DFT results

compound	case	method	mean Bader charge (added H bonded to 1 O) [e]	mean H-O bond length (added H bonded to 1 O) [Å]
α-Al2O3(1-102) following HBr adsorption on the bare surface to θ = 4.1 nm⁻²	1.22 nm² cell	r2SCAN+rVV10	0.61	0.998